* thermal ALD of TiSi2 on Si/Ti-terminated C54-TiSi2(131) (axes a < b < c) from Ti(N(CH3)2)3Cp, then Si2Cl6, then H2, doses: 10 Pa for 2 s then 100 Pa for 10 s then 100 Pa for 10 s, with 5 s purges: a mean-field microkinetic model on r2SCAN+rVV10//rev-vdW-DF2 (worse than guessing on published processes) (remark: this model missed its lab check; the precursor already loosens a ligand as it lands; the model has no sink for the precursor's carbon, so any that stays limits growth; saturation is unsure, as dense layers rebuild the surface; no growth of TiSi2, with solid SiC favoured; that may be false, as this functional puts deposition too far uphill; not yet steady) net Si growth per cycle (100 °C) 0.00 atoms/nm², net Ti growth per cycle (100 °C) 0.00 atoms/nm²
* thermal ALD of Ti5Si3 on Si/Ti-terminated Ti5Si3(0001) from TiCpCl3, then SiHCl3, then H2, doses: 10 Pa for 2 s then 100 Pa for 10 s then 100 Pa for 10 s, with 5 s purges: a mean-field microkinetic model on RPBE//rev-vdW-DF2 (worse than guessing on published processes) (remark: this model missed its lab check; the model has no sink for the precursor's carbon, so any that stays limits growth; some by-products' volatility is assumed; etching, with solid C favoured; that may be false, as this functional puts deposition too far uphill; the amount may depend on the film's assumed reach) net Si growth per cycle (400 °C) -5.6 atoms/nm², net Ti growth per cycle (400 °C) -9.4 atoms/nm²